According to DFT (r2SCAN), an Ag$_{Ir}$ center in Ca$_{4}$IrO$_{6}$ (space group R$\bar{3}$c) (1 in 4) has a maximum spin magnetic moment on a single atom of 0.712 μ_B. At the B3LYP level, a Ti$_{Cr}$ center in Rb$_{2}$NaCrCl$_{6}$ (space group Fm$\bar{3}$m) (1 in 4) shows a calculated width of the largest electronic gap close to E$_{F}$ of 2.014 eV, a net spin magnetisation per cell of 10 μ_B and a maximum spin magnetic moment on a single atom of 2.714 μ_B.